Simulation summary

## SiO2/4H-SiC(11-20), added Si atom (bonded to 2 O at 1.60 to 1.77 Å and 2 C at 1.71 to 1.89 Å; 0.3 Å into the 4H-SiC from the interface) at Si on C's site (charge +2; 0.3 Å into the 4H-SiC from the interface) in a stack
HSE06 ΔSCF results
remark: atoms' shifts narrowly missed their lab check; one small model of the interface; includes a wider rearrangement of the stack; atoms move off their sites; the frozen core made Si's shifts 12% too large in test molecules
Si 2p core-level shift relative to the mean binding energy inside defect-free 4H-SiC: 1.62 eV

## model of the nitrided Si(001)–SiO2 interface, Si atom (bonded to 3 O at 1.61 to 1.62 Å and 1 Cl at 2.00 Å; bonded to the added Cl; 5.6 Å into the amorphous SiO2 from the other interface) at a Si dangling bond (backed by three O) with added Cl (charge 0; 5.7 Å into the amorphous SiO2 from the interface) in a stack
PBEsol ΔSCF on HSE06 geometries results
remark: atoms' shifts narrowly missed their lab check; one small model of the interface; the frozen core made Si's shifts 12% too large in test molecules; includes this model's interface dipole
Si 2p core-level binding-energy shift ΔE_B from the average peak position inside the pristine silicon: 3.89 eV
Si 2p ΔBE (initial-state part, ref. mean BE inside the Si without the defect): 1.82 eV
Si 2p BE shift due to core-hole screening, relative to the mean line inside the Si in the absence of the defect: 2.07 eV